First-principles data

interstitial hydrogen in amorphous tin zinc oxide (Sn:Zn = 1:1) / r²SCAN (remark: a learned potential made the glass; not checked against measurements; the RPA puts such levels lower in energy) / standard deviation among samples of the +1/-1 charge-state transition level, taking the energetically most favourable site for each charge and only hydridic H at charge -1 0.08 eV